Ti3VO8 (P2/m), N substituting for O (site 4 of 4), 1 in 32 by HSE06 => a 4.573 Å, unit-cell edge length b 2.950 Å, unit-cell edge length c 9.130 Å, mean distance between the dopant and its 3 nearest neighbours 1.878 Å, lattice volume change on a per-atom basis 1.177 %
RuPt2 (I4/mmm) by r²SCAN => a 2.736 Å, unit-cell edge length c 11.77 Å